First-principles data

At the HSE06 on r2SCAN geometries (VASP) level, Ga_Si at the (0001) double Shockley stacking fault (2SSF) of type (6,2) in SiC (P63mc) (4H polytype, Zhdanov numbers counted towards the Si face, charge -1) (remark: not checked against measurements; uncertain by about 0.01 eV from the potential step across the fault) shows a segregation energy (on the site nearest the fault plane, negative if bound, from the bulk's hexagonal site, from the side of the polar fault on which the guest's energy is lower) of 0.215 eV and a segregation energy (on the lowest site near the fault, negative if bound, from the bulk's hexagonal site, from the side of the polar fault on which the guest's energy is lower) of 0.077 eV. At the PBEsol on rescaled r2SCAN geometries (VASP) level, Te on Ru's site at the intrinsic stacking fault on (111) in Ru (Fm-3m) (remark: not checked against measurements; the reference site may not be converged) shows a segregation energy (on the site nearest the fault plane, negative if bound) of 0.810 eV and a segregation energy (on the lowest site near the fault, negative if bound) of -0.027 eV. At the r²SCAN level, N_i at the (111) ESF in Cu (Fm-3m) (remark: not checked against measurements) shows a segregation energy (on the lowest site in the fault, negative if bound) of -0.152 eV.